Simulation summary

compound	symmetry	case	theory	remark	substitution energy E_sub [eV]
tetradymite-type Bi2Te2Se	R-3m	bismuth-site antimony, substituted fraction x = 1/14	MACE-MPA-0+D3(BJ) (machine-learned potential)	-	0.32
tetragonal ScRhIn5	P4/mmm	scandium-site niobium, substituted fraction x = 1/4	GAM	doubtful: it includes the strain energy of another functional's geometry	1.76
monoclinic Y4SiPTe2	P2/m	silicon-site indium, substituted fraction x = 1/4	HSE06	-	1.65
triclinic ordered In0.625Ga0.375Se0.5S0.5	P1	selenium-site iodine (site 2 of 4), substituted fraction x = 1/8	r²SCAN+D3(BJ)	doubtful: it includes the strain energy of another functional's geometry	1.49